Computed values

According to DFT-r2SCAN, the (121) surface plane of CaMgAl (Imma) has a work function of 3.2 eV.
At the DFT-r2SCAN level, the (010) surface plane of La2Ni2Zn (Immm) (without spin polarization) shows a work function of 3.4 eV.